First-principles data

| Compound | Symmetry | Case | Functional | Remark | Result |
|---|---|---|---|---|---|
| Pb3Se2Te | P-3m1 | neutral Pb vacancy (next to 6 Se), 24-atom cell, from the pure elements | r²SCAN | - | formation energy 2.46 eV |
| Zn6Ni5Mn | Immm, no. 71 | - | HSE06 | - | density of states within about 0.4 eV of the Fermi level 0.251 states/eV per atom; spin polarisation near the Fermi level -11.12 %; largest spin moment on one atom 4.077 μB |
| Zn2Co5Mn | I4/mmm, no. 139 | (100) facet, 6.0 Å film | PBEsol | - | density of states within about 0.2 eV of the Fermi level 1.166 states/eV per atom; spin polarisation near the Fermi level -44.08 %; largest spin moment on one atom 3.088 μB |
| PtMo2W | Amm2, no. 38 | Nb_Mo center (site 2 of 3), 1 in 16 | r²SCAN | - | lattice constant a 3.992 Å; lattice constant b 7.881 Å; lattice constant c 7.924 Å; mean distance from the doped site to its 12 nearest neighbours 2.840 Å; change in volume per atom 0.482 % |
| RuTa3 | Fm-3m, no. 225 | neutral Ta_Ru center, 32-atom cell | HSE06 | - | density of states within about 0.4 eV of the Fermi level 0.557 states/eV per atom |
| orthorhombic NiGe | - | - | rev-vdW-DF2 | - | density of states within about 0.2 eV of the Fermi level 0.292 states/eV per atom |
| Si6CGe5 | C222, no. 21 | Ga_Si center (next to 1 C), 1 in 12 | PBEsol | - | substitution energy 0.12 eV |
| MgPtO3 | R3c | - | PBEsol+U | - | calculated widest gap near the Fermi level 1.272 eV; calculated gap between filled and empty levels 1.272 eV |
| Zn4TaZr5 | P4/mmm, no. 123 | (110) facet, 9.4 Å film | HSE06 | - | work function 4.04 eV |
| ScGeSe | P4/nmm, no. 129 | - | HSE06 | - | calculated band gap 0.00 eV |
| InAuZr | P-62m, no. 189 | (10-10) facet, 18.7 Å film | HISS | - | work function 4.13 eV |
| PdCoLa2C | P4/mmm, no. 123 | neutral Pd_Co center, 30-atom cell | HSE06 | - | density of states within about 0.4 eV of the Fermi level 0.380 states/eV per atom |
| In3Mg4 | P63/m, no. 176 | Pb_Mg center (next to 9 In and 3 Mg), 1 in 16 | rev-vdW-DF2 | doubtful: it includes the strain energy of another functional's geometry | substitution energy 0.38 eV |
| two-layer pseudowollastonite (CaSiO3) | C2/c, no. 15 | Zn_Si center (site 2 of 2), 1 in 6 | r2SCAN+rVV10 | - | net spin moment of the cell 2 μB; largest spin moment on one atom 0.791 μB |
| AlLuHF5 | I4mm, no. 107 | - | HSE06 | - | volume 15.1 Å³ per atom |
| Hg3CdSrBa | R3m, no. 160 | - | PBEsol | - | density of states within about 0.4 eV of the Fermi level 0.658 states/eV per atom; energy of mixing from BaSrHg4 and BaSrCd4 in the F-43m structure -11.66 meV/atom |